## lead indium niobate (No. 38)
GGA-PBE results
transverse wave speed c_T in a polycrystalline solid: 1.729 km s⁻¹
Debye temperature from elastic constants: 234.3 K